Calculated properties

With r2SCAN and r2SCAN+rVV10, we obtain for Sr2OTe (P4/nmm) an electronic contribution to the dielectric constant of 4.77, an ε_ionic of 7.26, an optical refractive index of 2.18, a refractive index anisotropy (Δn) of 0.084, an optical reflectivity at photon energies below Eg of 0.138 and an electronic polarizability of 14.2 Å³ per formula unit.